First-principles data

Compound & Space group & Theory & Shortest center-to-vertex distance in the Rh coordination polyhedron [angstrom] & First-shell Rh bond distance (max.) [angstrom] \\
\hline
Rh$_2$Co & C2/m, #12 & DFT (PBEsol) & 2.545 & 2.693 \\
Ti$_5$Rh & C2/m, #12 & DFT (r2SCAN) & 2.610 & 3.338 \\